First-principles data

Q: What does HSE06 on r2SCAN geometries give for an O atom (bonded to 4 In; 3.22 Å from the defect) at interstitial H (charge +1; as a hydroxyl; nearest metals Zn at 2.3 Å, In at 2.4 Å, In at 2.4 Å, In at 2.6 Å and In at 3.7 Å) in amorphous In-Zn oxide (In:Zn = 5:1) (remark: such values missed their lab check; a learned potential made the glass)?
A: The quadrupole coupling C_Q of ¹⁷O is 2.19 MHz.

Task: estimate the HSE06 on r2SCAN geometries result for an O atom (bonded to 2 Ga and 1 Zn; 2.89 Å from the defect) at an O vacancy (charge 0; the missing O was bonded to 2 In and 2 Ga; nearest metals Ga at 1.7 Å, In at 1.9 Å, Ga at 2.6 Å, In at 2.7 Å and Ga at 3.6 Å) in amorphous In-Ga-Zn oxide (In:Ga:Zn = 2:3:1) (remark: such values missed their lab check; a learned potential made the glass).
Answer: quadrupole coupling C_Q of ¹⁷O 6.48 MHz

Task: estimate the r2SCAN with semicore states result for an O atom (bonded to 2 In and 2 Ga at 1.88 to 2.34 Å) in amorphous mixed oxide of indium, gallium and zinc in the atomic proportions 3:2:1 (defect-free, melt-quenched sample 7) (remark: such values missed their lab check; a learned potential made the glass).
Answer: quadrupole coupling C_Q of ¹⁷O 3.10 MHz

Task: estimate the LAK on r2SCAN geometries result for an O atom (bonded to 3 Ga; 1.97 Å from the defect) at an O vacancy with one H 3.0 Å away (charge -1; as H on metal; the missing O was bonded to 3 Ga; the metals nearest to the vacant site are Ga at 1.0 Å, Ga at 1.8 Å, Ga at 2.5 Å, Ga at 3.0 Å and Ga at 3.2 Å) in am-Ga2O3 (remark: such values missed their lab check; a learned potential made the glass; metals trap two of the electrons; includes a lasting rearrangement of the glass).
Answer: quadrupole coupling C_Q of ¹⁷O 3.53 MHz